Calculated properties

HISS gives an O vacancy near the interface of orthorhombic HfO$_{2}$(100) on amorphous SiO$_{2}$ (0.7 Å deep on the o-HfO$_{2}$ side of interface 1, site bound to 2 Hf) (remark: one site in one model; shallow levels aren't counted; a lower state of another sort isn't counted) an equilibrium defect charge state for E$_{F}$ at the orthorhombic HfO$_{2}$ VBM of 2 e and a preferred charge state with E$_{F}$ at the bottom of the conduction band of orthorhombic HfO$_{2}$ of 0.00 e.
harmonic transition-state theory on RPBE//rev-vdW-DF2 predicts that the reaction Ru(acac)3* + H* → Ru(acac)2* + Hacac* on Al-terminated RuAl(100) precovered with 11.2 H per nm² (1.61 nm² cell, Hacac: acetylacetone (enol), acac: acetylacetonate) (remark: the barrier may be far too high, as the path may not begin at the reactant's lowest pose; a lower path, on which other bonds change too, may exist; only an estimate, as no saddle converged; may be too fast, as any rise to the separated fragments isn't counted) has a log10 of the forward rate coefficient in s⁻¹ per surface site at 200 °C, for unit coverages of the reactants of -18.1, a log10 of the forward rate coefficient in s⁻¹ per surface site at 300 °C, for unit coverages of the reactants of -12.6 and a log10 of the forward rate coefficient in s⁻¹ per surface site at 400 °C, for unit coverages of the reactants of -8.8.
RPBE//rev-vdW-DF2 gives Mo(CH$_{2}$CHCHCH$_{2}$)$_{3}$* → Mo(CH$_{2}$CHCHCH$_{2}$)$_{2}$(CH$_{2}$CHCHCH)* + H* on Mo(110) precovered with 11.4 H/nm² (supercell area of 1.75 nm²) (remark: the barrier may be far too high, as the path may not begin at the reactant's lowest pose) an apparent activation barrier, referenced to the gas-phase reactant of 1.27 eV.
ωB97M-V//ωB97X-D3(BJ) predicts that the exchange reaction RhCl3(g) + BBr3(g) → RhBrCl2(g) + BBr2Cl(g) (remark: not checked against measurements; a ground state's spin is unsure; a lower saddle may exist) has a TS enthalpy at 298 K relative to separated reactants (singlet pathway, step 2 of 2) of -90.2 kJ mol⁻¹.
r²SCAN+rVV10//rev-vdW-DF2 predicts that bond scission in SiH$_{3}$N(CH$_{3}$)$_{2}$* to give N(CH$_{3}$)$_{2}$* and SiH$_{3}$* on the CoSi(100) slab terminated by Co and Si and precovered with silicon at 13.7 atoms/nm² (supercell area of 1.17 nm²) (remark: the same calculation in rev-vdW-DF2 missed its lab check on clean surfaces' barriers; the slab's lower magnetic state isn't used; it binds differently on the clean surface) has a change in transition-state energy from the clean surface, with both energies relative to the gas of 0.60 eV.
r²SCAN+rVV10 gives the polar Pca2₁ phase of HfO$_{2}$ with 12.5 cat.% Gd and compensating vacancies on 3.12% of O sites (uniform switching through the tetragonal structure, (001) film, ε$_{biax}$ = -2%, one quasirandom Hf$_{28}$Gd$_{4}$O$_{62}$ cell) (remark: this method missed its lab check; real films switch at far lower fields) an intrinsic coercive field from max. dE/dP along the path, forward switching of 9.2 MV/cm and an intrinsic E$_{c}$ from the steepest slope of the path (backward) of 2.8 MV/cm.
HSE06 ΔSCF on r²SCAN geometries gives hafnium incorporated on the silicon sublattice next to sulfur incorporated on the oxygen sublattice ($\mathrm{Hf_{Si}}$–$\mathrm{S_{O}}$) in α-quartz silica (charge 0, atom: O with 1 Si at 1.60 Å and 1 Hf at 1.92 Å, 1.9 Å from the defect) (remark: such values missed their lab check) a change in oxygen 1s binding energy from its perfect-crystal value of -0.97 eV.
RPBE//r²SCAN+rVV10 predicts that the reaction HfH* + F* + H2(g) → HfH2* + HF(g) at a top Hf atom (originally bonded to 6 F; already out on the surface, 6.3 Å from its lattice site) on fluorinated monoclinic HfO$_{2}$(-111) surface at a F coverage of 18.3 nm⁻² (after surface restructuring, in a cell of 1.31 nm²) (remark: not checked against measurements; includes a rearrangement of the surface; the surface has many rebuilt forms, and lower ones may exist; the surface is metastable, as it has a lower form) has a ΔE$_{rxn}$ for the ligand-uptake step of 2.36 eV.
r²SCAN+rVV10 gives a single Co adatom on Ru(0001) with W in a quarter of its top layer (remark: the added element's arrangement is assumed) a nearest-neighbour distance to Ru at the saddle point for the most facile hop of 2.36 angstrom, a height above the topmost atom of the clean surface at the saddle point of the lowest-barrier hop of 1.94 angstrom, a Bader charge at the saddle point for the most favorable hop of 0.12 e and an abs(μ$_{spin}$) on the adatom (Hirshfeld, easiest-hop saddle) of 2.12 Bohr magnetons.
HSE06-D3(BJ)//r²SCAN+rVV10 gives the reaction Sn(HCOO)3* + F* → Sn vacancy + SnF(HCOO)3(g) at a top Sn atom (originally bonded to 5 O and 1 F) on fluorinated rutile SnO2(110), with 9.3 F per nm² (1.29 nm² cell) (remark: not checked against measurements; a state may be metastable; sensitive to the slab's thickness) an energy cost of releasing the etch product from the surface into the gas phase of 4.04 eV.
PBEsol gives diffusion of the interstitial C along the coincidence interface of RuAl(110) with Ta-terminated WC-type TaN(0001) (6:10 coincidence cell, rotation angle 24.7°, TaN strained by 1.6% and -0.5%) (remark: the same calculation in r2SCAN missed its lab check; an idealized interface) a ΔE$_{seg}$ (reference: same defect in bulk RuAl, negative = segregation favored) of -1.29 eV.
ωB97M-V/SMD//B3LYP-D4 with 12 explicit outer waters plus a DLPNO-CCSD(T) correction found without them predicts that the reaction [Pd(C$_{3}$H$_{3}$O$_{4}$)(H$_{2}$O)$_{3}$]⁺ ⇌ [Pd(C$_{3}$H$_{2}$O$_{4}$)(H$_{2}$O)$_{2}$] + H$_{2}$O + H⁺ in aqueous solution (ligand, in any protonation state: malonate) (remark: the same calculation in ωB97M-V/SMD missed its lab check; the method's mean absolute error on like measurements is 1.9 log units) has an acid ionization constant (pK_a) at 25 °C of -1.8.